First-principles data

At the r2SCAN+rVV10 level, monoclinic Cu<sub>2</sub>SnS<sub>3</sub>(010) on a perovskite YScO<sub>3</sub>(100) substrate shows a work of separation of 1.22 J/m², a shortest distance across of 2.06 Å and an interface dipole of 1.67 eV.
At the r2SCAN level, interfacial K interstitial in the abrupt model of SiO<sub>2</sub> on Si(110) (0.8×10¹⁴ per cm²) (remark: another sort of site lies lower; a nearly equal site gives another shift; an idealized interface; this method failed its lab check) shows a segregation energy (from the interior of Si) of -6.01 eV.
According to HSE06, interstitial Cu at the Ge/Si<sub>0.25</sub>Ge<sub>0.75</sub>(001) interface (1.59×10¹⁴ per cm²) (remark: another sort of site lies lower; the alloy is an ordered stand-in) has an energy relative to the main interface site (as an interstitial, in the interior of Si0.25Ge0.75) of -0.01 eV, an energy relative to the main interface site (as an interstitial, in the interface) of 0.00 eV, an energy relative to the main interface site (in place of Ge, in the second atomic layer of Ge) of -0.02 eV and an energy relative to the main interface site (as an interstitial, in the interior of Ge) of 0.10 eV.
At the HSE06 level, chalcopyrite CuAlTe<sub>2</sub>(001) on top of cubic InAs(100), fit 2 (remark: not checked against measurements) shows a valence offset (film less substrate) of 0.40 eV and a conduction offset (film less substrate) of 2.22 eV.